Computed values

crystal	symmetry	system	method	electron affinity [eV]
Li₃PS₂Se₂	Fmm2	(110) surface plane, 14.4 Å slab	GGA-PBEsol	3.87